Simulation summary

SiSe2 (I4/mcm), As on Si's site by r2SCAN+rVV10 with HSE06 band edges -> ε(+1/0) − Ev 0.52 eV, Ec − ε(+1/0) 1.98 eV, ε(0/−1) − Ev 1.38 eV, Ec − ε(0/−1) 1.12 eV
SrTiO3 (R-3c), Li on Sr's site by HSE06 (remark: By its imaginary polar vibration the perfect crystal would distort at 0 K, and these numbers are for the undistorted form) -> ε(+1/−1) − Ev 0.66 eV, Ec − ε(+1/−1) 2.74 eV